Calculated properties

* Pt4Cu5 (I4/mmm), (100) slab, 15.8 Å slab: HISS (remark: doubtful: it includes the strain energy of another functional's geometry) surface energy per unit area 1.83 J m-2
* Ru2CuAl3 (Cmmm), (010) surface, 6.2 Å film: vdW-DF-cx (remark: doubtful: it includes the strain energy of another functional's geometry) surface energy per unit area 2.45 J m-2
* Cd2Mn3O8 (C2/m), (110) slab, 10.0 Å slab: GGA-PBEsol (remark: not the ground state) surface energy per unit area 1.08 J m-2
* Au8Sn (I4/mmm), (110) slab, 12.5 Å slab: PBEsol+D3(BJ)-ATM surface energy per unit area 1.73 J m-2
* half-Heusler TiRhSb, (110) slab, 4.3 Å slab: GGA-PBEsol surface energy per unit area 1.67 J m-2
* La5P4S (I4/mmm), (001) slab, 14.9 Å slab: r2SCAN+SOC (remark: doubtful: it includes the strain energy of another functional's geometry) surface energy per unit area 0.71 J m-2
* Y3Al (Pm-3m), (111) surface, 5.4 Å film: PET-OMat-S (machine-learned potential) surface energy per unit area 0.90 J m-2
* IrNiCu4 (P4/mmm), (101) surface, 10.1 Å film: HSE03 (remark: doubtful: it includes the strain energy of another functional's geometry) surface energy per unit area 1.77 J m-2
* NbVSi (Pnma), (001) slab, 11.8 Å slab: HSE (remark: doubtful: it includes the strain energy of another functional's geometry) surface energy per unit area 3.09 J m-2
* Cr2B (I4/mcm), (100) surface, 5.1 Å film: r²SCAN (remark: doubtful) surface energy per unit area 3.35 J m-2
* AgCdInSe3 (Cm), (010) slab, 8.5 Å slab: vdW-DF3-opt2 (remark: doubtful: it includes the strain energy of another functional's geometry) surface energy per unit area 0.39 J m-2
* LaYAsSb (R3m), (11-20) slab, 10.8 Å slab: HSE12s (remark: doubtful: it includes the strain energy of another functional's geometry) surface energy per unit area 1.17 J m-2
* AgTlO2 (R-3m), (11-20) surface, 3.4 Å film: GGA-PBEsol surface energy per unit area 0.50 J m-2
* Au (Im-3m), (311) surface, 12.2 Å film: HISS (remark: doubtful: it includes the strain energy of another functional's geometry) surface energy per unit area 0.89 J m-2 [lab value: Au (Fm-3m): mean surface energy = 1.39 J/m² (at the melting point)]
* Ti4Co5Cu (P4/mmm), (101) slab, 8.7 Å slab: EAM (force field) surface energy per unit area 1.95 J m-2
* ZrNi5Al4 (P4/mmm), (110) slab, 6.1 Å slab: r2SCAN+rVV10 surface energy per unit area 1.89 J m-2